Computed values

Task: estimate the r²SCAN on HSE06 geometries result for Os$_{\mathrm{Ga}}$ in GaN (gallium nitride) (charge +2, spin 1/2, about Cs symmetry, nucleus: Ga with 4 N at 1.91 to 2.05 Å, 3.21 Å from the atom with the most spin, mean of 2 alike).
Answer: ⁶⁹Ga quadrupolar coupling constant C$_Q$ 32.8 MHz and spin-up minus spin-down electron count in the atom's Voronoi cell 0.012 electrons

Q: What does DD-PBE0 on HSE06 geometries give for Ge$_{\mathrm{Ga}}$–Ti$_{\mathrm{Ga}}$ in beta-Ga$_2$O$_3$ (C2/m) (charge +1, spin 1/2, on the Ga site with 4 O at a mean 1.84 Å and the Ga site with 6 O at a mean 2.00 Å, about C1 symmetry, nucleus: Ga with 6 O at 1.93 to 2.04 Å, 3.11 Å from the atom with the most spin)?
A: The ⁶⁹Ga quadrupolar coupling constant C$_Q$ is 14.7 MHz and the spin-up minus spin-down electron count in the atom's Voronoi cell is 0.004 electrons.